Computed values

formula, method, remark, D_0 [eV]
gas-phase dissociation SiF2(NMe2) → SiF(NMe2) + F, ωB97M-V//ωB97X-D3(BJ), not checked against measurements, 4.31